Ti3C2As (P6_3/mmc), face: (1 0 0), rich: C by r2SCAN meta-GGA → surface energy of the lowest termination of (100) at the C-rich limit 1.78 J/m², work function of the lowest termination of (100) at the C-rich limit 4.44 eV